DFT results

Sc5Pd6In [Immm, no. 71] by r2SCAN meta-GGA -> field gradient Vzz (In) 2.18 ×10²¹ V/m², field gradient's asymmetry (In) 0.72, quadrupole coupling size (In) 40.7 MHz, highest NQR line (In) 6.49 MHz
KLiCuI3 [P21/m, no. 11] by r2SCAN+rVV10 -> field gradient Vzz (K) -0.84 ×10²¹ V/m², field gradient's asymmetry (K) 0.76, quadrupole coupling size (K) 1.22 MHz, highest NQR line (K) 0.666 MHz, field gradient Vzz (Li) 0.02 ×10²¹ V/m², field gradient's asymmetry (Li) 0.12
YbY2RhPd2Pb3 [Amm2] by r2SCAN meta-GGA -> field gradient Vzz (Y) -0.62 ×10²¹ V/m², field gradient's asymmetry (Y) 0.92, field gradient Vzz (Rh) 9.94 ×10²¹ V/m², field gradient's asymmetry (Rh) 0.10, field gradient Vzz (Pd) 13.7 ×10²¹ V/m², field gradient's asymmetry (Pd) 0.09
Sc2Mn2GeSiC [Cm, no. 8] by r2SCAN meta-GGA -> field gradient Vzz (Ge) 5.61 ×10²¹ V/m², field gradient's asymmetry (Ge) 0.05, quadrupole coupling size (Ge) 26.6 MHz, highest NQR line (Ge) 4.43 MHz, field gradient Vzz (Si) 2.69 ×10²¹ V/m², field gradient's asymmetry (Si) 0.08
NbPd2 [I4/mmm] by r2SCAN meta-GGA -> field gradient Vzz (Nb) -1.90 ×10²¹ V/m², field gradient's asymmetry (Nb) 0.00, quadrupole coupling size (Nb) 14.7 MHz, highest NQR line (Nb) 2.46 MHz, field gradient Vzz (Pd) -4.45 ×10²¹ V/m², field gradient's asymmetry (Pd) 0.00
CsLiBaBr4 [P21/m, no. 11] by r2SCAN+rVV10 -> field gradient Vzz (Cs) 3.36 ×10²¹ V/m², field gradient's asymmetry (Cs) 0.90, quadrupole coupling size (Cs) 0.278 MHz, highest NQR line (Cs) 0.054 MHz, field gradient Vzz (Li) -0.036 ×10²¹ V/m², field gradient's asymmetry (Li) 0.89
NH4Fe(SO4)2 [R3, no. 146] by r2SCAN+U+rVV10 -> field gradient Vzz (N) 0.69 ×10²¹ V/m², field gradient's asymmetry (N) 0.00, quadrupole coupling size (N) 0.343 MHz, highest NQR line (N) 0.257 MHz, field gradient Vzz (Fe) -0.43 ×10²¹ V/m², field gradient's asymmetry (Fe) 0.15
Mg2InN [P63/mmc, no. 194] by r2SCAN meta-GGA -> field gradient Vzz (Mg) 1.45 ×10²¹ V/m², field gradient's asymmetry (Mg) 0.00, quadrupole coupling size (Mg) 7.00 MHz, highest NQR line (Mg) 2.10 MHz, field gradient Vzz (In) -8.18 ×10²¹ V/m², field gradient's asymmetry (In) 0.00